{"compound": "non-crystalline Se89In6Ge5", "method": "r2SCAN+rVV10", "remark": "a learned potential made the glass", "specific heat capacity in the harmonic approximation at 500 K [J/g·K]": 0.303, "specific heat capacity in the harmonic approximation at 600 K [J/g·K]": 0.305}
{"compound": "non-crystalline Al2O3-SiO2-B2O3 (41.3 mol% SiO2 and 4 mol% B2O3, balance Al2O3)", "method": "r2SCAN+rVV10", "remark": "a learned potential made the glass", "specific heat capacity in the harmonic approximation at 500 K [J/g·K]": 1.01, "specific heat capacity in the harmonic approximation at 600 K [J/g·K]": 1.07}
{"compound": "non-crystalline Se64Te22Ga14", "method": "r2SCAN+rVV10", "remark": "a learned potential made the glass", "specific heat capacity in the harmonic approximation at 100 K [J/g·K]": 0.208, "specific heat capacity in the harmonic approximation at 150 K [J/g·K]": 0.242, "specific heat capacity in the harmonic approximation at 200 K [J/g·K]": 0.257, "specific heat capacity in the harmonic approximation at 250 K [J/g·K]": 0.266, "specific heat capacity in the harmonic approximation at room temperature [J/g·K]": 0.270, "specific heat capacity in the harmonic approximation at 400 K [J/g·K]": 0.275}
{"compound": "non-crystalline Se78As16Te6", "method": "r2SCAN+rVV10", "remark": "a learned potential made the glass", "specific heat capacity in the harmonic approximation at 500 K [J/g·K]": 0.302, "specific heat capacity in the harmonic approximation at 600 K [J/g·K]": 0.303}
{"compound": "non-crystalline Si0.05B0.28C0.67 (density 2.778 g/cm³)", "method": "r2SCAN+rVV10", "remark": "a learned potential made the glass", "specific heat capacity in the harmonic approximation at 100 K [J/g·K]": 0.118, "specific heat capacity in the harmonic approximation at 150 K [J/g·K]": 0.276, "specific heat capacity in the harmonic approximation at 200 K [J/g·K]": 0.459, "specific heat capacity in the harmonic approximation at 250 K [J/g·K]": 0.643, "specific heat capacity in the harmonic approximation at room temperature [J/g·K]": 0.817, "specific heat capacity in the harmonic approximation at 400 K [J/g·K]": 1.11}
{"compound": "non-crystalline SiO2-B2O3-Al2O3 (14.8 mol% B2O3 and 14.2 mol% Al2O3, balance SiO2)", "method": "r2SCAN+rVV10", "remark": "a learned potential made the glass; the cells have voids", "specific heat capacity in the harmonic approximation at 100 K [J/g·K]": 0.278, "specific heat capacity in the harmonic approximation at 150 K [J/g·K]": 0.433, "specific heat capacity in the harmonic approximation at 200 K [J/g·K]": 0.565, "specific heat capacity in the harmonic approximation at 250 K [J/g·K]": 0.678, "specific heat capacity in the harmonic approximation at room temperature [J/g·K]": 0.773, "specific heat capacity in the harmonic approximation at 400 K [J/g·K]": 0.920}
{"compound": "non-crystalline Te86As14", "method": "r2SCAN+rVV10", "remark": "a learned potential made the glass", "specific heat capacity in the harmonic approximation at 500 K [J/g·K]": 0.206, "specific heat capacity in the harmonic approximation at 600 K [J/g·K]": 0.206}
{"compound": "amorphous Si70Ca24Al6 oxynitride with 68% N", "method": "r2SCAN+rVV10", "remark": "a learned potential made the glass", "specific heat capacity in the harmonic approximation at 500 K [J/g·K]": 0.920, "specific heat capacity in the harmonic approximation at 600 K [J/g·K]": 0.978}
{"compound": "non-crystalline K2O-doped SiO2 (17 mol% K2O)", "method": "r2SCAN+rVV10", "remark": "a learned potential made the glass", "specific heat capacity in the harmonic approximation at 500 K [J/g·K]": 0.922, "specific heat capacity in the harmonic approximation at 600 K [J/g·K]": 0.974}
{"compound": "non-crystalline Ta2O5-Al2O3-Nb2O5-HfO2 (19.8 mol% HfO2, 16.2 mol% Al2O3 and 14.4 mol% Nb2O5, balance Ta2O5)", "method": "r2SCAN+rVV10", "remark": "a learned potential made the glass", "specific heat capacity in the harmonic approximation at 500 K [J/g·K]": 0.406, "specific heat capacity in the harmonic approximation at 600 K [J/g·K]": 0.422}
{"compound": "non-crystalline SiO2-B2O3-ZrO2 (19 mol% B2O3 and 9.5 mol% ZrO2, balance SiO2)", "method": "r2SCAN+rVV10", "remark": "a learned potential made the glass", "specific heat capacity in the harmonic approximation at 100 K [J/g·K]": 0.272, "specific heat capacity in the harmonic approximation at 150 K [J/g·K]": 0.410, "specific heat capacity in the harmonic approximation at 200 K [J/g·K]": 0.529, "specific heat capacity in the harmonic approximation at 250 K [J/g·K]": 0.630, "specific heat capacity in the harmonic approximation at room temperature [J/g·K]": 0.717, "specific heat capacity in the harmonic approximation at 400 K [J/g·K]": 0.853}
{"compound": "amorphous As5Te50S45", "method": "r2SCAN+rVV10", "remark": "a learned potential made the glass", "specific heat capacity in the harmonic approximation at 100 K [J/g·K]": 0.212, "specific heat capacity in the harmonic approximation at 150 K [J/g·K]": 0.248, "specific heat capacity in the harmonic approximation at 200 K [J/g·K]": 0.267, "specific heat capacity in the harmonic approximation at 250 K [J/g·K]": 0.279, "specific heat capacity in the harmonic approximation at room temperature [J/g·K]": 0.286, "specific heat capacity in the harmonic approximation at 400 K [J/g·K]": 0.293}